Calculated properties

crystal; space group; theory; result
Ga5As3Sb2; I-4m2; LDA; mean atomic volume 24.4 Å³ per atom
BaPdO3; P6_3/mmc; OFR2; formation energy from the elements -1.62 eV per atom